Computed values

Formula & Symmetry & System & Functional & Remark & Formation energy (EF = Eg/2) [eV] \\
\hline
BaGe₂P₂ & P4₂mc, No. 105 & V_Ge center, 4e (0.17, 0.5, 0.62), under optimal growth conditions for forming this defect & r2SCAN with HSE06 band edges & - & 1.39 \\
BaMg(CO₃)₂ & R-3, No. 148 & Hᵢ center, at the chemical potential limit most favorable to the defect & r2SCAN with HSE06 band edges & - & 1.82 \\
double perovskite La₂MgPtO₆ & - & F_O center, 4e (0.34, 0.21, 0.04), under optimal growth conditions for forming this defect & r2SCAN with HSE06 band edges & - & 1.66 \\
MgGeTe₂ & R-3m, No. 166 & Mg_Ge center, at the chemical potential limit most favorable to the defect & r2SCAN+rVV10 with HSE06 band edges & Its formation energy is below zero at every Fermi level, so either the crystal takes up this defect in bulk, or a competing phase that would limit it isn't listed & -0.46 \\